Calculated properties

[r2SCAN+rVV10] Pnma Ni2Si(001) on P6322 CaTa4O11(11-20): minimum interfacial distance = 1.65 angstrom
[r2SCAN+rVV10] monoclinic Cu2SiS3 (010) covered by hexagonal WN (10-10): minimum interfacial distance = 1.80 angstrom, interface dipole Δ = -0.171 eV
[r2SCAN+rVV10] Im-3m Ta(100) on I41/a CaWO4(001): minimum interfacial distance = 1.96 angstrom, interface dipole Δ = 0.533 eV
[r2SCAN+rVV10] trigonal GeO2 (10-10) covered by cubic ZnGa2O4 (111): minimum interfacial distance = 1.84 angstrom, interface dipole Δ = -2.77 eV
[r2SCAN+rVV10] orthorhombic Sr2Si (001) covered by CsCl-type TmTl (100), lattice match 2: minimum interfacial distance = 2.89 angstrom, interface dipole Δ = 1.28 eV
[r2SCAN+rVV10] Fd-3m ZrMo2(111) on P21 Te2O5(001): minimum interfacial distance = 1.99 angstrom, interface dipole Δ = -2.14 eV
[r2SCAN+rVV10] I4/mcm Ta5Si3(110) on Aea2 Si2CN4(100): minimum interfacial distance = 2.20 angstrom, interface dipole Δ = -0.940 eV
[r2SCAN+rVV10] orthorhombic NiFe2O4 (011) [spinel (111)] covered by tetragonal MoO2 (101): minimum interfacial distance = 1.89 angstrom, interface dipole Δ = -1.83 eV
[r2SCAN+rVV10] trigonal BaMg2As2 (0001) covered by orthorhombic Fe3C (010): minimum interfacial distance = 2.25 angstrom, interface dipole Δ = 1.03 eV
[r2SCAN+rVV10] rhombohedral Ga2O3 (01-12) covered by L10 NbIr (101), lattice match 2: minimum interfacial distance = 2.02 angstrom, interface dipole Δ = -0.102 eV
[r2SCAN+rVV10] chalcopyrite CaGeN2 (101) covered by hexagonal Nb2AlC (0001): minimum interfacial distance = 2.08 angstrom, interface dipole Δ = 3.10 eV
[r2SCAN+rVV10] Fm-3m Au(100) on I4/mmm Bi2O2Te(112), fit 4: minimum interfacial distance = 2.83 angstrom, interface dipole Δ = 1.16 eV
[r2SCAN+rVV10] monoclinic SrAl4O7 (110) covered by tetragonal Ti2N (110), lattice match 2: minimum interfacial distance = 1.92 angstrom
[r2SCAN+rVV10] cubic Lu2O3 (100) covered by rhombohedral MoB2 (10-11): minimum interfacial distance = 1.44 angstrom, interface dipole Δ = 0.926 eV
[r2SCAN+rVV10] tetragonal BaTiO3 (210) covered by orthorhombic CaCl2 (110): minimum interfacial distance = 2.14 angstrom
[r2SCAN+rVV10] Fm-3m Pb(110) on Ama2 Sr2GeSe4(010), fit 3: minimum interfacial distance = 2.95 angstrom, interface dipole Δ = 0.602 eV